Simulation summary

We ran r2SCAN+rVV10 on monoclinic KZnAsSe₃ in P2₁/m and found that its electron mass (along b) is 0.13 m_e, its electron mass (at 4° from a) is 0.77 m_e and its electron mass (at 4° from the normal to the ab plane) is 4.1 m_e.
We ran r2SCAN+U on monoclinic potassium cobalt formate in C2/c and found that its electron mass (along [101]) is 3.9 m_e.
We ran r2SCAN+rVV10 on triclinic BaPtS₆ in P1̄ and found that its electron mass (at 7° from [101]) is 0.49 m_e, its electron mass (at 20° from the normal to the ac plane) is 1.7 m_e and its electron mass (at 15° from [1−1−1]) is 2.5 m_e.
When orthorhombic SrNdCuSe₃ in Cmcm is calculated with r2SCAN+rVV10, the electron mass (along a) is 0.35 m_e, the electron mass (along c) is 1.0 m_e and the electron mass (along b) is 1.1 m_e.
When trigonal Rb₃Tl(SeO₄)₂ in P3̄m1 is calculated with r²SCAN, the electron mass (in the ab plane) is 0.47 m_e and the electron mass (along c) is 1.0 m_e.
When orthorhombic cobalt(III) phosphate in C222₁ is calculated with r2SCAN+U, the electron mass (along b) is 8.4 m_e, the electron mass (along a) is 9.3 m_e and the electron mass (along c) is 30 m_e.
We ran r²SCAN on Na6Ge2S7 in C2/c and found that its electron mass (at 7° from the normal to the bc plane) is 0.48 m_e, its electron mass (along b) is 0.49 m_e and its electron mass (at 7° from c) is 0.53 m_e.
We ran r²SCAN on cuspidine-type Pr₄Ga₂O₉ and found that its electron mass (at 4° from the normal to the bc plane) is 0.50 m_e and its electron mass (across that direction) is 0.51 m_e.